Relaxed structures from a DFT study of interstitial Na at the Cd core of the 30° Shockley partial in CdTe (F-43m)

They can include metastable forms and reference structures, such as a clean host or a free molecule. Learned potentials proposed many of the starting structures, and made any amorphous part.

The defect in the dipole's cell (Cd288NaTe288, charge -1), relaxed in r2SCAN:
577
Lattice="24.8616 -22.7179 1.0841 23.4425 22.7179 -1.3517 0 0 18.5481" pbc="T T T"
Cd 33.18 11.871 -0.664
Te 30.52 10.878 -0.555
Cd 17.084 11.761 -0.557
Te 27.891 7.086 -0.469
Cd 22.487 8 -0.461
Cd 30.558 8.047 -0.545
Te 22.476 10.846 -0.492
Cd 25.154 11.802 -0.493
Te 17.121 14.621 -0.547
Te 25.171 14.643 -0.458
Cd 19.812 15.562 -0.464
Cd 27.849 15.614 -0.503
Cd 27.97 4.25 -0.383
Te 19.872 18.41 -0.361
Te 27.894 18.448 -0.412
Cd 22.565 19.381 -0.354
Cd 25.514 0.47 -0.164
Cd 17.445 0.376 -0.066
Cd 23.011 -3.31 0.049
Cd 31.06 -3.321 0.043
Te 20.353 -4.251 0.122
Te 36.648 -4.145 0.16
Te 17.764 -8.038 0.348
Cd 36.601 -7.024 0.29
Cd 15.043 -3.246 0.344
Cd 37.287 0.779 0.441
Cd 12.416 -7.076 0.618
Cd 39.427 -3.359 0.579
Te 9.735 -8.031 0.735
Te 12.398 -4.279 0.693
Cd 7.132 -3.277 0.853
Te 47.595 -0.493 0.872
Cd 44.942 0.471 0.938
Te 7.232 -0.444 0.968
Te 39.81 -0.56 1.114
Cd 4.598 0.507 1.094
Te 4.868 3.341 1.333
Cd 7.59 4.261 1.339
Cd 39.869 4.335 1.338
Te 7.652 7.115 1.44
Te 39.926 7.153 1.416
Cd 10.37 7.988 1.547
Te 13.113 3.181 1.612
Cd 34.542 8.125 1.621
Te 34.528 10.941 1.646
Cd 13.064 11.801 1.625
Te 37.247 3.399 1.664
Te 15.757 7.04 1.724
Cd 15.771 4.172 1.773
Cd 31.99 4.252 1.8
Te 31.908 7.09 1.764
Cd 18.438 7.974 1.809
Cd 26.529 8.029 1.842
Te 18.441 10.832 1.767
Te 26.502 10.866 1.823
Cd 21.123 11.777 1.824
Cd 29.176 11.83 1.765
Te 29.179 14.661 1.808
Te 21.263 3.303 1.921
Te 29.331 3.301 1.938
Cd 23.93 4.24 1.948
Te 23.857 7.081 1.863
Te 21.153 14.625 1.854
Cd 23.836 15.586 1.864
Cd 26.578 19.407 1.914
Cd 13.59 0.307 1.982
Te 23.893 18.427 1.955
Te 35.001 -0.433 2.082
Cd 29.519 0.474 2.132
Te 18.867 -0.485 2.248
Te 26.868 -0.486 2.165
Cd 21.504 0.474 2.157
Cd 35.009 -3.289 2.31
Te 24.376 -4.255 2.373
Te 32.408 -4.292 2.398
Cd 19.004 -3.309 2.447
Cd 27.045 -3.317 2.356
Te 21.697 -19.417 2.529
Cd 24.379 -18.447 2.452
Te 24.465 -15.608 2.535
Cd 27.151 -14.659 2.502
Te 27.171 -11.815 2.521
Cd 29.857 -10.887 2.531
Te 21.779 -8.03 2.541
Te 29.842 -8.039 2.481
Cd 24.449 -7.089 2.479
Cd 32.536 -7.15 2.523
Cd 19.158 -14.631 2.63
Te 35.243 -11.858 2.612
Cd 21.814 -10.86 2.571
Te 37.945 -8.039 2.618
Te 16.368 -4.287 2.627
Te 19.142 -11.808 2.673
Cd 16.417 -7.098 2.674
Cd 13.769 -10.855 2.854
Te 13.751 -8.042 2.919
Cd 40.649 -7.171 2.864
Te 40.697 -4.31 2.971
Cd 11.12 -3.277 3.038
Cd 8.409 -7.074 3.06
Cd 43.408 -3.366 3.051
Te 8.436 -4.254 3.152
Na 37.714 -1.433 3.23
Te 11.184 -0.471 3.328
Te 43.706 -0.533 3.303
Cd 8.577 0.541 3.267
Te 3.27 -0.469 3.407
Cd 41.118 0.526 3.399
Cd 0.622 0.487 3.467
Te 41.191 3.337 3.654
Te 8.945 3.351 3.664
Cd 38.583 8.105 3.734
Cd 11.716 4.183 3.861
Cd 35.883 4.405 3.908
Te 11.698 7.052 3.889
Te 35.897 7.212 3.936
Cd 14.394 7.961 4.038
Te 14.402 10.838 3.959
Cd 33.177 11.875 3.968
Te 17.205 3.284 4.135
Te 19.812 7.07 4.141
Cd 30.552 8.049 4.074
Te 22.476 10.852 4.146
Te 30.519 10.88 4.076
Cd 17.093 11.754 4.087
Cd 25.154 11.806 4.142
Te 17.131 14.613 4.101
Cd 27.85 15.617 4.131
Te 33.3 3.314 4.161
Cd 19.874 4.223 4.227
Cd 27.964 4.258 4.238
Te 27.886 7.092 4.162
Cd 22.489 8.008 4.176
Te 25.171 14.646 4.178
Cd 19.823 15.551 4.182
Te 27.895 18.45 4.221
Cd 33.525 0.491 4.33
Te 25.305 3.304 4.275
Te 19.887 18.4 4.278
Cd 22.581 19.373 4.287
Te 14.898 -0.505 4.492
Te 22.865 -0.479 4.484
Te 30.888 -0.491 4.461
Cd 25.514 0.475 4.467
Cd 17.517 0.473 4.566
Cd 28.401 -18.436 4.74
Te 28.417 -4.255 4.688
Cd 23.019 -3.308 4.687
Cd 31.091 -3.318 4.731
Te 25.705 -19.396 4.766
Te 28.49 -15.591 4.819
Cd 31.19 -14.661 4.846
Cd 25.831 -10.867 4.84
Te 25.808 -8.028 4.8
Cd 28.487 -7.097 4.795
Te 20.365 -4.26 4.765
Te 36.62 -4.148 4.751
Cd 20.425 -18.432 4.866
Te 20.472 -15.601 4.945
Cd 23.149 -14.645 4.86
Te 23.153 -11.81 4.887
Te 31.218 -11.806 4.854
Cd 33.919 -10.897 4.931
Te 33.926 -8.023 4.861
Cd 20.429 -7.086 4.863
Cd 36.611 -7.067 4.912
Cd 15.024 -3.283 4.944
Cd 17.797 -10.865 4.997
Te 17.768 -8.046 4.987
Te 15.12 -11.795 5.159
Cd 12.417 -7.086 5.253
Te 9.733 -8.026 5.372
Te 12.392 -4.279 5.351
Cd 39.382 -3.489 5.362
Cd 7.135 -3.28 5.481
Te 47.634 -0.503 5.534
Te 7.249 -0.445 5.592
Cd 45.004 0.485 5.625
Te 39.614 -0.54 5.659
Cd 4.612 0.509 5.73
Cd 12.492 0.304 5.826
Te 4.878 3.342 5.969
Cd 7.606 4.257 5.996
Cd 39.966 4.39 5.981
Te 7.658 7.112 6.084
Te 39.926 7.193 6.057
Te 13.03 3.173 6.179
Cd 10.38 7.97 6.229
Cd 37.271 0.824 6.295
Te 37.256 3.56 6.276
Cd 34.534 8.134 6.252
Te 34.527 10.947 6.279
Cd 13.06 11.811 6.261
Cd 15.741 4.077 6.432
Te 15.735 6.976 6.364
Te 31.895 7.117 6.401
Te 18.434 10.809 6.411
Cd 29.173 11.83 6.396
Te 29.176 14.661 6.442
Cd 31.94 4.291 6.452
Te 23.857 7.083 6.498
Cd 18.408 7.946 6.453
Cd 26.527 8.032 6.477
Te 26.501 10.868 6.458
Cd 21.116 11.761 6.467
Te 21.155 14.612 6.499
Cd 23.838 15.577 6.506
Te 21.266 3.302 6.56
Te 29.304 3.303 6.572
Cd 23.93 4.244 6.58
Te 23.9 18.42 6.599
Cd 26.586 19.4 6.555
Te 34.881 -0.481 6.73
Te 26.867 -0.484 6.794
Cd 21.505 0.471 6.784
Cd 29.518 0.478 6.755
Te 18.871 -0.479 6.877
Te 24.38 -4.251 7.013
Te 32.518 -4.24 7.045
Cd 27.047 -3.316 6.997
Cd 24.404 -18.435 7.098
Cd 27.158 -14.647 7.139
Te 29.859 -8.021 7.118
Cd 24.454 -7.085 7.116
Cd 18.987 -3.307 7.066
Cd 35.215 -3.332 7.08
Te 21.722 -19.405 7.183
Te 24.473 -15.598 7.174
Te 27.18 -11.803 7.158
Cd 21.82 -10.853 7.21
Cd 29.866 -10.871 7.167
Te 21.783 -8.024 7.183
Cd 32.545 -7.1 7.168
Cd 19.172 -14.616 7.271
Te 35.245 -11.869 7.26
Te 19.146 -11.796 7.312
Te 37.937 -8.029 7.264
Cd 16.417 -7.083 7.302
Te 16.353 -4.277 7.257
Cd 13.77 -10.853 7.487
Cd 40.649 -7.191 7.508
Te 13.753 -8.04 7.556
Cd 8.403 -7.071 7.698
Te 40.733 -4.322 7.659
Cd 43.443 -3.361 7.685
Cd 11.083 -3.214 7.668
Te 8.422 -4.255 7.79
Te 43.596 -0.512 7.899
Cd 8.645 0.433 7.906
Te 3.291 -0.475 8.046
Cd 40.996 0.537 8.033
Cd 0.649 0.488 8.125
Te 11.234 -0.482 8.157
Te 8.927 3.289 8.312
Te 41.181 3.341 8.302
Cd 38.585 8.117 8.394
Cd 11.7 4.039 8.519
Te 11.707 6.957 8.54
Cd 35.846 4.434 8.606
Te 35.891 7.231 8.57
Te 14.397 10.827 8.588
Cd 33.173 11.882 8.601
Cd 14.376 7.95 8.66
Cd 30.536 8.066 8.717
Te 30.514 10.893 8.714
Cd 17.086 11.75 8.724
Te 17.126 14.611 8.747
Te 17.196 3.233 8.781
Te 33.272 3.334 8.791
Te 19.811 7.055 8.775
Te 27.877 7.095 8.799
Cd 22.488 7.997 8.816
Te 22.479 10.843 8.786
Cd 25.156 11.799 8.783
Te 25.175 14.639 8.819
Cd 19.816 15.557 8.814
Cd 27.854 15.61 8.772
Te 25.29 3.303 8.912
Cd 19.851 4.203 8.86
Cd 27.944 4.263 8.878
Te 19.887 18.407 8.922
Te 27.899 18.444 8.863
Cd 22.581 19.378 8.924
Te 14.86 -0.555 8.96
Cd 33.474 0.524 9.026
Te 22.846 -0.481 9.12
Te 30.859 -0.5 9.087
Cd 25.492 0.473 9.089
Cd 17.444 0.377 9.209
Te 28.43 -4.255 9.32
Cd 23.008 -3.311 9.323
Te 25.714 -19.395 9.412
Cd 28.41 -18.436 9.376
Te 25.811 -8.028 9.436
Cd 28.49 -7.098 9.432
Te 20.35 -4.251 9.395
Cd 31.113 -3.333 9.353
Cd 20.431 -18.431 9.512
Te 28.486 -15.591 9.456
Cd 31.182 -14.658 9.48
Cd 23.148 -14.647 9.499
Te 23.155 -11.812 9.524
Te 31.212 -11.805 9.491
Cd 25.833 -10.868 9.478
Te 33.914 -8.024 9.498
Cd 20.423 -7.076 9.501
Te 36.62 -4.195 9.45
Te 20.467 -15.601 9.586
Cd 17.796 -10.855 9.637
Cd 33.908 -10.888 9.562
Te 17.762 -8.036 9.621
Cd 36.6 -7.075 9.58
Cd 15.042 -3.246 9.617
Te 15.117 -11.786 9.798
Cd 12.417 -7.075 9.891
Cd 39.314 -3.36 9.94
Te 9.733 -8.022 10.006
Te 12.397 -4.278 9.966
Cd 7.137 -3.278 10.128
Te 47.585 -0.495 10.151
Te 7.242 -0.445 10.245
Cd 44.935 0.472 10.237
Te 39.582 -0.499 10.29
Cd 4.61 0.507 10.377
Te 4.872 3.341 10.611
Cd 7.593 4.26 10.614
Cd 39.941 4.37 10.654
Te 7.653 7.113 10.713
Te 39.918 7.179 10.703
Cd 10.37 7.986 10.82
Cd 37.202 0.781 10.878
Te 13.115 3.181 10.886
Te 37.233 3.532 10.905
Cd 34.522 8.154 10.892
Te 34.522 10.963 10.913
Cd 13.067 11.794 10.901
Cd 15.773 4.172 11.049
Te 15.757 7.041 10.997
Te 31.886 7.128 11.033
Te 18.445 10.826 11.046
Cd 29.176 11.83 11.045
Cd 31.915 4.305 11.105
Te 23.858 7.078 11.141
Cd 18.44 7.969 11.087
Cd 26.529 8.027 11.126
Te 26.504 10.864 11.101
Cd 21.125 11.774 11.101
Te 21.157 14.622 11.131
Te 29.181 14.661 11.085
Cd 23.84 15.582 11.14
Te 21.264 3.302 11.198
Te 29.286 3.302 11.201
Cd 23.932 4.238 11.229
Te 23.902 18.424 11.233
Cd 26.586 19.404 11.19
Te 34.825 -0.514 11.346
Cd 13.594 0.307 11.26
Te 26.825 -0.496 11.418
Cd 21.505 0.473 11.433
Cd 29.462 0.474 11.37
Te 18.867 -0.484 11.522
Te 24.376 -4.258 11.643
Cd 27.047 -3.325 11.627
Cd 24.392 -18.442 11.737
Te 32.492 -4.257 11.693
Cd 19.002 -3.308 11.721
Te 21.709 -19.417 11.824
Te 24.467 -15.604 11.813
Cd 27.154 -14.654 11.779
Te 27.175 -11.811 11.797
Cd 21.815 -10.858 11.846
Cd 29.861 -10.879 11.808
Te 21.777 -8.029 11.814
Te 29.851 -8.031 11.758
Cd 24.448 -7.091 11.751
Cd 32.538 -7.114 11.814
Cd 35.189 -3.363 11.753
Cd 19.161 -14.622 11.916
Te 35.244 -11.863 11.883
Te 19.14 -11.801 11.948
Te 37.943 -8.051 11.909
Cd 16.418 -7.096 11.95
Te 16.366 -4.286 11.901
Cd 13.77 -10.853 12.133
Cd 40.635 -7.142 12.138
Te 13.751 -8.039 12.193
Te 40.69 -4.283 12.242
Cd 8.41 -7.073 12.337
Cd 43.401 -3.355 12.318
Cd 11.123 -3.278 12.313
Te 8.438 -4.254 12.429
Te 43.58 -0.511 12.535
Cd 8.582 0.54 12.545
Te 11.189 -0.472 12.605
Te 3.269 -0.471 12.68
Cd 0.621 0.485 12.742
Cd 40.949 0.496 12.676
Te 8.947 3.35 12.939
Te 41.164 3.319 12.956
Cd 38.578 8.106 13.047
Cd 11.717 4.182 13.135
Cd 35.837 4.445 13.244
Te 11.699 7.05 13.163
Te 35.878 7.245 13.194
Te 14.402 10.836 13.238
Cd 14.395 7.961 13.313
Cd 33.178 11.877 13.251
Te 17.208 3.284 13.411
Te 33.253 3.341 13.412
Te 19.815 7.068 13.419
Te 27.888 7.085 13.443
Cd 30.55 8.051 13.375
Te 22.479 10.85 13.423
Te 30.519 10.882 13.357
Cd 17.089 11.761 13.357
Cd 25.157 11.804 13.422
Te 17.127 14.619 13.363
Cd 19.816 15.562 13.449
Cd 27.852 15.615 13.41
Cd 19.879 4.22 13.507
Cd 27.969 4.25 13.539
Cd 22.493 8.005 13.456
Te 25.173 14.644 13.456
Te 19.884 18.409 13.541
Te 27.897 18.448 13.499
Cd 33.381 0.528 13.59
Te 25.308 3.3 13.557
Cd 22.575 19.378 13.555
Te 30.775 -0.51 13.699
Cd 25.517 0.47 13.747
Te 14.902 -0.503 13.77
Te 22.865 -0.48 13.76
Cd 17.522 0.473 13.844
Te 25.706 -19.399 14.049
Cd 28.402 -18.439 14.018
Te 20.362 -4.262 14.037
Te 28.411 -4.266 13.957
Cd 23.016 -3.31 13.955
Cd 31.093 -3.331 13.997
Cd 20.395 -18.442 14.15
Te 28.486 -15.595 14.095
Cd 23.137 -14.653 14.136
Cd 31.187 -14.669 14.12
Te 31.212 -11.817 14.129
Cd 25.825 -10.875 14.114
Te 25.798 -8.036 14.073
Te 33.917 -8.044 14.135
Cd 20.428 -7.087 14.138
Cd 28.476 -7.105 14.067
Te 36.639 -4.204 14.09
Te 20.46 -15.609 14.224
Te 23.146 -11.817 14.161
Cd 33.912 -10.91 14.202
Cd 36.599 -7.071 14.209
Cd 15.026 -3.281 14.22
Cd 17.795 -10.864 14.278
Te 17.767 -8.045 14.262
Te 15.118 -11.792 14.438
Cd 12.418 -7.085 14.53
Cd 39.337 -3.258 14.543
Te 9.734 -8.025 14.649
Te 12.394 -4.279 14.627
Cd 7.137 -3.282 14.758
Te 47.591 -0.497 14.784
Te 7.249 -0.447 14.867
Te 39.437 -0.438 14.891
Cd 44.941 0.467 14.855
Cd 4.612 0.506 15.004
Cd 12.495 0.304 15.104
Te 4.879 3.339 15.245
Cd 7.606 4.254 15.271
Cd 39.842 4.331 15.292
Te 39.915 7.153 15.343
Te 7.657 7.108 15.358
Te 13.031 3.173 15.454
Te 37.182 3.462 15.476
Cd 10.379 7.966 15.502
Cd 34.539 8.127 15.546
Cd 13.059 11.807 15.543
Te 15.735 6.976 15.639
Te 34.528 10.944 15.557
Cd 15.741 4.078 15.706
Te 31.903 7.096 15.683
Cd 18.406 7.95 15.726
Te 18.432 10.814 15.681
Te 26.504 10.863 15.737
Cd 21.113 11.767 15.739
Cd 29.177 11.827 15.682
Te 29.177 14.658 15.721
Te 34.687 -0.562 15.844
Te 21.273 3.3 15.84
Cd 31.983 4.261 15.794
Te 23.863 7.079 15.777
Cd 26.535 8.026 15.762
Te 21.15 14.618 15.767
Cd 23.833 15.583 15.777
Cd 26.579 19.402 15.827
Te 29.328 3.294 15.859
Cd 23.939 4.239 15.866
Te 23.891 18.425 15.87
Te 26.863 -0.487 16.078
Cd 21.516 0.47 16.067
Cd 29.523 0.464 16.059
Te 18.879 -0.478 16.154
Te 24.368 -4.258 16.283
Te 32.469 -4.292 16.323
Cd 18.989 -3.307 16.341
Cd 27.033 -3.319 16.258
Cd 35.15 -3.327 16.335
Cd 37.174 0.721 16.329
Cd 24.376 -18.447 16.371
Te 24.461 -15.61 16.447
Cd 27.146 -14.661 16.414
Te 27.166 -11.819 16.433
Cd 29.853 -10.894 16.442
Te 29.834 -8.048 16.391
Cd 24.446 -7.092 16.39
Cd 32.519 -7.136 16.437
Te 21.697 -19.42 16.456
Te 35.245 -11.876 16.532
Cd 21.811 -10.862 16.486
Te 21.776 -8.033 16.457
Te 16.355 -4.276 16.533
Cd 19.147 -14.634 16.553
Te 19.139 -11.811 16.588
Te 37.938 -8.04 16.55
Cd 16.418 -7.083 16.579
Cd 13.77 -10.852 16.769
Te 13.754 -8.039 16.832
Cd 40.639 -7.161 16.759
Te 40.722 -4.303 16.816
Cd 43.425 -3.345 16.947
Cd 11.083 -3.215 16.944
Cd 8.405 -7.075 16.978
Te 8.423 -4.258 17.067
Te 43.601 -0.509 17.161
Cd 8.644 0.432 17.182
Cd 40.928 0.418 17.174
Te 3.274 -0.473 17.311
Te 11.233 -0.483 17.433
Cd 0.625 0.484 17.374
Te 8.927 3.288 17.587
Te 41.133 3.255 17.567
Cd 38.575 8.111 17.667
Cd 11.7 4.04 17.794
Te 11.706 6.957 17.816
Te 35.895 7.214 17.849
Cd 35.999 4.399 17.88
Cd 14.376 7.949 17.935
Te 14.398 10.825 17.867
Te 19.81 7.057 18.048
Te 17.196 3.233 18.055
Te 33.373 3.288 18.072
Cd 19.85 4.205 18.133
Te 14.861 -0.556 18.233
Cd 33.552 0.442 18.229
Te 25.309 3.301 18.194
Te 22.863 -0.479 18.403
Te 30.881 -0.491 18.39
Cd 28.402 -18.44 18.647
Te 28.393 -4.268 18.589
Te 25.706 -19.399 18.679
Te 28.485 -15.595 18.729
Te 25.799 -8.039 18.711
Cd 28.477 -7.108 18.702
Cd 20.349 -18.469 18.774
Cd 23.129 -14.664 18.772
Cd 31.181 -14.66 18.753
Te 23.144 -11.826 18.798
Te 31.214 -11.807 18.764
Cd 25.821 -10.879 18.752
Cd 33.913 -10.889 18.832
Te 33.926 -8.025 18.762
Cd 20.424 -7.076 18.776
Te 20.455 -15.631 18.856
Cd 17.797 -10.857 18.911
Te 15.121 -11.788 19.074
